crystal & case & theory & remark & reaction energy relative to isolated adsorbed species, without coadsorbate interactions [eV] \\
\hline
dissociation of adsorbed CH₃CH into adsorbed CH₂CH and H on Mo(110) & - & optB88-vdW//rev-vdW-DF2 & not checked against measurements & -0.63 \\
reaction Ru(EtCp)(dmpd)* → Ru(CH3C(CH)CHC(CH2)CH3)(EtCp)* + H* on Ru(0001) & dmpd: 2,4-dimethylpentadienyl & r²SCAN+rVV10//rev-vdW-DF2 & this method puts whole depositions too far uphill; an adsorbed state has a lower form, perhaps behind a barrier & -3.11 \\